Q: What does WC give for tetragonal ordered Mg0.4Hg0.6Te in I-4m2 (remark: doubtful: the gap is so narrow that the bands may be inverted)?
A: The hole conductivity effective mass (directional harmonic mean) is 0.072 m_e.

Q: What does DFT-r2SCAN give for cubic Co4P6N12S in I-43m (remark: not the ground state; doubtful)?
A: The hole conductivity effective mass (directional harmonic mean) is 6.914 m_e.

Task: estimate the WC result for tetragonal ZnBe4Te5 in I-4m2.
Answer: hole conductivity effective mass (directional harmonic mean) 0.288 m_e

Task: estimate the LDA+U result for orthorhombic ordered Li4Sn0.5Ge0.5O4 in Amm2.
Answer: hole conductivity effective mass (directional harmonic mean) 1.488 m_e

Q: What does TPSS give for rhombohedral InLaSeTe in R3m?
A: The hole conductivity effective mass (directional harmonic mean) is 0.259 m_e.

Task: estimate the DFT (LDA) result for rhombohedral ZnCaAsI in R-3m (sheared by +3.6% between the [1-100] and [0001] axes).
Answer: hole conductivity effective mass (directional harmonic mean) 0.278 m_e, E(ε) − E(0) 0.837 meV/atom and shear component of the stress tensor 0.244 GPa

Q: What does DFT-r2SCAN give for monoclinic Cd2AgCu3Si2S8 in C2?
A: The hole conductivity effective mass (directional harmonic mean) is 0.653 m_e.

Q: What does DFT-PBEsol give for orthorhombic Al2SnO4 in Cmcm?
A: The hole conductivity effective mass (directional harmonic mean) is 0.632 m_e.

Q: What does rev-vdW-DF2 give for hexagonal BP in P6_3/mmc ((0001) in-plane biaxial strain of +1.5%, no out-of-plane cell relaxation)?
A: The hole conductivity effective mass (directional harmonic mean) is 0.356 m_e, the E(ε) − E(0) is 10.89 meV/atom and the average in-plane stress (σxx + σyy)/2 (tensile > 0) is 6.595 GPa.

Q: What does DFT-PBEsol give for rhombohedral ordered Ga0.2Al0.8P0.2As0.8 in R3m (sheared by +2.25% between the [1-100] and [11-20] axes)?
A: The hole conductivity effective mass (directional harmonic mean) is 0.216 m_e, the E(ε) − E(0) is 1.608 meV/atom and the shear component of the stress tensor is 1.020 GPa.

Q: What does DFT-PBEsol give for rhombohedral ordered Mg0.4Hg0.2Zn0.4Se in R3m?
A: The hole conductivity effective mass (directional harmonic mean) is 0.240 m_e.

Q: What does rev-vdW-DF2 give for hexagonal Sb2Si3S9 in P6_3/m ((0001) in-plane biaxial strain of +2%, no out-of-plane cell relaxation)?
A: The hole conductivity effective mass (directional harmonic mean) is 1.872 m_e, the E(ε) − E(0) is 3.518 meV/atom and the average in-plane stress (σxx + σyy)/2 (tensile > 0) is 1.129 GPa.